We ran HSE06 on Lu₃Li₃Te₂O₁₂ (space group #146) and found that its cell volume per atom is 11.7 Å³ per atom. When Re₂Mo₃B₄C₃ (space group #187) is calculated with r2SCAN, the computed energy gap is 0.00 eV. When sodium borohydride (NaBH₄) (space group #186) is calculated with PBE, the magnetic moment is 0.00 μB/atom. We ran r2SCAN on PtNiSr (space group #74) and found that its magnetic moment is 0.08 μB/atom. When ZrMn₂PbO₆ (space group #26) (transition: Curie) is calculated with PBE disordered spins, mean field, the MFA Curie temperature from disordered spin configurations is 418 K. We ran r2SCAN on ZnNi₄Ce (space group #187) and found that its G-modulus is 61.8 GPa and its Young's modulus is 162 GPa. We ran HSE06 on Ta₂Hf₃Ca₂O₁₃ (space group #2) and found that its computed energy gap is 5.04 eV. When PbLiBr₃ (space group #161) is calculated with r2SCAN+rVV10, the density ρ is 5.26 g cm⁻³, the E_hull (compound itself excluded from the hull) is 27 meV/atom and the cohesive energy per atom is 3.13 eV atom⁻¹.